Calculated properties

When O₃ on Me-amd-precovered Rh(111) (2.5 Me-amd/nm²) (1.57 nm² cell, Me-amd: N,N'-dimethylacetamidinate) is calculated with optB88-vdW//rev-vdW-DF2 (remark: the same calculation in rev-vdW-DF2 missed its lab check on clean surfaces; includes a transfer of charge that depends on the cell, and is probably overstated; an adsorbed state may be short-lived; only a state on top of the layer, and a chemisorbed one may have been missed; it may split as it lands), the energy of adsorption (negative = exothermic) is -1.39 eV.